Calculated properties

ZrHfGeS₆ (P3m1) was studied in rVV10, where its lowest optical phonon frequency at Γ (imaginary shown as negative) equals 22.32 1/cm.
Within r²SCAN, NbIrCo₂ (P4/mmm) (+1.6% biaxial strain in the (110) plane, other dimensions held) is found to have a lowest optical phonon frequency at Γ (imaginary shown as negative) of 140.7 1/cm, an electron-phonon coupling parameter of 0.225 and a mean free path l_e of conduction electrons at 300 K of 11.62 nm.
Within EAM (force field), Zr₄AgCu (I422) is found to have a lowest optical phonon frequency at Γ (imaginary shown as negative) of 70.67 1/cm.
CH₂As₄ (Pm) was studied in rev-vdW-DF2, where its lowest optical phonon frequency at Γ (imaginary shown as negative) equals -44.06 1/cm.